First-principles data

crystal  space group  case  theory  remark  result
K$_{3}$BAs$_{2}$  C2/c  P dopant on an As site, 1 out of 8  r²SCAN+D3(BJ)-ATM  doubtful: it includes the strain energy of another functional's geometry  substitution energy -0.13 eV
Ag3Cu4  R-3m  (11-20) surface, 6.8 Å film  mBEEF  doubtful: the k-mesh, or the interpolation on it, may be too coarse  density of states within about 0.2 eV of the Fermi level 0.333 states/eV per atom
lithium strontium tin selenide Li$_{2}$SrSnSe$_{4}$  I$\bar{4}$2m  Mg dopant on a Li site, 1 out of 8  LDA  doubtful: it includes the strain energy of another functional's geometry  substitution energy 0.96 eV
barium manganese cobalt phosphide BaMnCoP$_{2}$  I$\bar{4}$m2  (100) slab, t$_{film}$ = 5.7 Å  r²SCAN+rVV10  doubtful  magnetic moment 0.66 μB per atom
hafnium titanium antimonide HfTi$_{2}$Sb  Cmcm  -  MS1  -  calculated band gap 0.00 eV
lanthanum nickel nitride La$_{2}$NiN$_{2}$  I4/mmm  neutral Ni antisite on the N site, 25-atom host supercell  HSEsol  -  density of states within about 0.4 eV of the Fermi level 0.129 states/eV per atom
Ga3Al2B3P8  P222  Ge substituting for Ga (site 2 of 2), 1 in 6  MACE-MPA-0+D3(BJ) (machine-learned potential)  -  substitution energy 0.55 eV
Ag$_{3}$Al intermetallic  C2/c  (001) slab, t$_{film}$ = 11.7 Å  HSEsol  -  work function 4.68 eV
Cd4SnS4Se  R3m  (11-20) surface, 5.8 Å film  r2SCAN  doubtful: the cell's symmetry or starting geometry may have kept it from a lower structure  surface energy 0.65 J/m²
yttrium scandium chromium oxide YScCr$_{2}$O$_{8}$  I$\bar{4}$m2  -  HSE06  -  largest spin moment on one atom 0.862 μB
hafnium molybdenum platinum silicide Hf$_{2}$MoPtSi$_{2}$  Pmc2$_{1}$  -  HSE06  -  density of states within about 0.4 eV of the Fermi level 0.497 states/eV per atom
rubidium gallium chromium oxide RbGaCr$_{2}$O$_{8}$  C2/m  vanadium dopant on a Cr site, 1 out of 6  TASK  -  net spin moment of the cell 1 μB; largest spin moment on one atom 0.732 μB